Computed values

Si3C (R3m), (11-20) surface, 13.2 Å film / GGA-PBEsol / work function: 4.7 eV
Hg1 Y1(110) surface (No. 221), 13.0 Å thick layer / GGA-PBEsol / work function: 3.7 eV
Ag2 Cd1 Li1(110) surface (No. 225), 9.1 Å thick layer / GGA-PBE / work function: 4.0 eV
Pd1 Si2 Ti1(010) surface (No. 26), 9.5 Å thick layer / AM05 / work function: 4.5 eV
Si2C3, (001) film, about 8 Å thick, with Ge for the outermost Si / GGA-PBE / work function: 4.8 eV
Sb1 Sn5(010) surface (No. 8), 12.1 Å thick layer / rev-vdW-DF2 / work function: 4.3 eV
Mo1 Si6 W2(001) surface (No. 21), 19.8 Å thick layer / r²SCAN+D3(BJ) / work function: 4.1 eV
W, (001)-oriented slab, thickness: approx. 14 Å / GGA-PBEsol / work function: 4.2 eV
Al1 In1 N2(11-20) surface (No. 166), 7.7 Å thick layer / GGA-PBEsol / work function: 4.4 eV
Mo5 W2(0001) surface (No. 166), 12.7 Å thick layer / GGA-PBEsol / work function: 4.1 eV
Te2 W1, neutral missing Te atom (v_Te) (site 1 of 2) in a sheet, 36 atoms per supercell / GGA-PBE / work function: 4.4 eV
Ge2 Ni1 Pt1(100) surface (No. 31), 7.1 Å thick layer / LDA / work function: 5.0 eV
Ag1 Al2 Ti1(110) surface (No. 123), 6.1 Å thick layer / r²SCAN+D3(BJ)-ATM / work function: 4.3 eV
Mo1 W2(001) surface (No. 139), 18.9 Å thick layer / r²SCAN / work function: 4.1 eV
rock-salt InN (Fm-3m), (110) surface, 9.9 Å film / PBE+D3 / work function: 4.2 eV
N1 Ti1 W1(11-20) surface (No. 156), 4.5 Å thick layer / GGA-PBE / work function: 3.4 eV